Simulation summary

Within r2SCAN+rVV10, LaVS4 [P1, No. 1] is found to have a mass density of 4.25 g/cm^3, an E_compound − E_competing phases of 147 meV per atom and a crystal binding energy relative to isolated atoms of 5.06 eV atom⁻¹.
Within r2SCAN, lithium fluoride [Fm-3m, No. 225] is found to have a B0 of 78 GPa. When it is measured, the bulk modulus is 67 GPa (rocksalt, adiabatic).
Within r2SCAN, CaTi2Te5 [P2/c, No. 13] is found to have a mass density of 5.07 g/cm^3, an E_compound − E_competing phases of 58 meV per atom, a crystal binding energy relative to isolated atoms of 3.89 eV atom⁻¹ and a Fermi-level density of states of 0.21 per eV per atom.
CuCoB2O5 [P21/c, No. 14] was studied in r2SCAN+U, where its total magnetic moment per atom equals 0.22 μB per atom.
Within PBEsol+DMFT at 600 K, paramagnetic, Cu8In6RhSnO16 [R-3m] (double counting: following, bands: pbesol, kelvin: 600) is found to have a charge gap of the paramagnetic DMFT solution of 0.0 eV, a correlation-induced mass enhancement calculated with DMFT of 1.01, an electronic specific heat coefficient γ per formula unit from dynamical mean-field theory of 3.5 mJ/(mol K²), a largest persistent on-site moment along one axis in the paramagnetic DMFT solution of 0.03 μ_B and a largest equal-time local moment along one axis in DMFT of 1.01 μ_B.
Within r2SCAN, the (010) surface of CuHgO2 [P21/c] is found to have a specific surface energy of 0.68 J m⁻².
Within r2SCAN+rVV10, Mg2NiP2 [Immm, No. 71] is found to have a total magnetic moment per atom of 0.00 μB per atom.
Within r2SCAN+rVV10, CuFe2GeC2O4F12 [P-1, No. 2] is found to have a shear modulus G of 14 GPa and an E of 34 GPa.
CsGaO2 [I-42d] was studied in HSE06, where its calculated smallest direct gap equals 5.05 eV and its calculated band gap with SOC equals 5.03 eV.
PdIn2GeTe5 [P63/mmc] was studied in r2SCAN+rVV10, where its calculated Eg equals 0.00 eV.
Within r2SCAN, the (110) surface of Sc2TiN3 [I4/mmm, No. 139] is found to have a specific surface energy of 1.32 J m⁻².
Within r2SCAN+rVV10, HfMo2O5 [C2/c, No. 15] (remark: the magnetic order is undecided) is found to have a total magnetic moment per atom of 0.04 μB per atom.